Calculated properties

We ran DFT-PBEsol on atomic Zr on a single HfS2 sheet (1T polytype, isolated adatom) (remark: the same calculation in r2SCAN+rVV10 missed its lab check on metal adatoms) and found that its ΔE_ads from the free atom (negative = exothermic) is -6.166 eV.

We ran r2SCAN on HSE06 geometries on F on O's site next to Sr on Hf's site in HfZrO4 [Pc] (polar orthorhombic phase, Hf and Zr in alternate (001) planes, charge 0, spin 1/2, on the O site with 2 Hf and 1 Zr at a mean 2.11 Å, about C1 symmetry, nucleus: O with 1 Hf at 2.01 Å, 1 Zr at 2.14 Å, 1 O at 2.26 Å and 1 Sr at 2.52 Å, 2.26 Å from the atom with the most spin) (remark: this charge is never the stable one; the defect's images may have set the spin's place; in a test radical the isotropic part was over 25% off the all-electron value) and found that its ¹⁷O A_iso is -69.3 MHz and its uniaxial hyperfine constant b of the oxygen-17 nucleus (A∥ = a + 2b) is -69.3 MHz.

We ran HSE06 ΔSCF on r2SCAN+rVV10 geometries on a surface O atom (bonded to Sn, and to Sn of the adsorbate; 0.1 Å above the adsorbate-free surface's top heavy atom) beside the adsorbed product of the step O-H* + O-Sn(NMe2)3* → (O)2Sn(NMe2)2* + HNMe2 (earlier: Sn(NMe2)4 binds at O-H and loses NMe2 as HNMe2) on rutile SnO2(110) hydroxylated to 4.7 terminal OH and 4.7 bridging OH per nm² (surface coverage 0.78 nm⁻²) (remark: its lab check passed, but had no case like this; the product may have lower forms) and found that its binding energy E_b of the oxygen 1s level with respect to the vacuum level of the surface without adsorbates (calibrated to one measured line) is 535.58 eV and its O 1s CLS relative to the substrate component is -0.45 eV.

When Ti substituting for Ga in beta-gallium sesquioxide [No. 12] (charge 0, spin 1/2, on the Ga site with 6 O at a mean 2.00 Å, about Cs symmetry, nucleus: Ti with 6 O at 1.96 to 2.14 Å, part of the defect and with the most spin) is calculated with DD-PBE0 on HSE06 geometries, the Voronoi spin population of the atom is 0.902 electrons.

When N on O's site next to interstitial H in HfSiO4 [I41/amd] (charge +2) is calculated with DFT-r2SCAN, the atoms-in-molecules (AIM) charge of one oxygen atom 2.7 Å from the defect's center is -1.50 e, the atoms-in-molecules (AIM) charge of one oxygen atom 2.8 Å from the defect's center is -1.49 e, the atoms-in-molecules (AIM) charge of one silicon atom 2.9 Å from the defect's center is 3.19 e, the atoms-in-molecules (AIM) charge of one silicon atom 3.1 Å from the defect's center is 3.17 e, the atoms-in-molecules (AIM) charge of one hafnium atom 3.1 Å from the defect's center is 2.72 e and the atoms-in-molecules (AIM) charge of one oxygen atom 3.1 Å from the defect's center is -1.49 e.

We ran r2SCAN ΔSCF on Lu on Hf's site next to interstitial Cu in monoclinic HfO2 [P21/c] (charge -2, atom: Lu with 7 O at 2.20 to 2.33 Å and 1 Cu at 2.60 Å, part of the defect) (remark: such values missed their lab check, which had only other elements) and found that its Lu 4d core-level shift with respect to Lu_Hf in the -1 charge state is -0.10 eV, its initial-state component of the Lu 4d XPS chemical shift, referenced to lutetium substituting for hafnium in the -1 charge state is 0.09 eV and its final-state contribution to the Lu 4d core-level shift relative to Lu on the Hf site in charge state -1 is -0.19 eV.

When an O vacancy near the interface of amorphous La2O3 on amorphous SiO2 (0.5 Å into the amorphous La2O3 from interface 1, at a site bonded to 2 La + 1 Si) is calculated with HISS (remark: one site in one model; a nearby site is lower; a lower state of another sort isn't counted; not converged with the cell's size; a lower structure may be missing; the same calculation in HSE06 missed its lab check), the U_eff = E(q+1) + E(q−1) − 2E(q) at q = +1 is 0.99 eV.

When an extra Mo atom in amorphous ZrSiO4 (charge +5, Fermi level at mid-gap, mean over cells' lowest sites) is calculated with HSE06 on r2SCAN geometries (remark: not checked against measurements; a learned potential made the glass), the solution energy relative to an isolated Mo atom is -3.94 eV.